crystal, space group, theory, energy of mixing from Hg2Mg3SSe4 and Hg2Mg3STe4 in the R3m structure [meV/atom]
monoclinic Hg2Mg3STe2Se2, "Pm, no. 6", r2SCAN, 10.49